## BaSr3Sn2O8 (space group Cm)
rigid-ion Morse (force field) results
remark: doubtful
bulk modulus K: 107 GPa

## CoPt2(001) slab (space group Cmcm), 9.5 Å film
PBEsol+DMFT results
largest persistent d-electron local moment in the paramagnet: 1.712 μB
largest instantaneous d-shell moment m_inst: 1.949 μB
mass enhancement m*/m: 3.584

## Sc2PdAg(110) slab (space group Fm-3m), 7.0 Å film
rev-vdW-DF2 results
DOS near EF (about ±0.2 eV): 0.973 states/eV per atom

## Co2Pd(10-10) slab (space group P-62m), 11.7 Å film
GGA-PBEsol results
DOS near EF (about ±0.2 eV): 1.113 states/eV per atom
electron spin polarization in an energy window around EF: -70.54 %
highest spin moment of any atom: 1.986 μB

## ordered Cd0.25Zn0.75S0.75Te0.25(010) slab (space group Cm), 9.9 Å film
BEEF-vdW results
remark: doubtful: it includes the strain energy of another functional's geometry
surface energy γ: 0.17 J/m²

## RbCr5S8 (space group C2/m)
GGA-PBEsol results
magnetic moment per atom: 1.07 μB/atom

## Ti8CN4 (space group R-3m), neutral N monovacancy (V_N) (site 1 of 2), 26-atom cell, from the pure elements
HSE results
remark: doubtful: it includes the strain energy of another functional's geometry
E_form: 3.99 eV

## SrAg2GaGe(100) slab (space group I4mm), 9.0 Å film
PBEsol+D3(BJ) results
DOS near EF (about ±0.2 eV): 0.391 states/eV per atom